DFT results

[r²SCAN] sodium-doped Cu2O with a dopant concentration of 10^18.5 cm⁻³, grown at 1100 °C and anion share 1: acceptor level = 0.145 eV
[r²SCAN] CuGaSe2:Zn (N_Zn = 10^16.2 cm⁻³, T_growth = 580 °C, anion share = 1, Cu share = 1): acceptor level = 0.0408 eV, log10 of the compensating charge per cm³ = 18.41, supersaturation = -0.916 eV
[HSE (33% exact exchange) with PBEsol spin-orbit shift] zinc-doped CuI with a dopant concentration of 10^16 cm⁻³, grown at 350 °C and anion share 0.69: acceptor level = 0.150 eV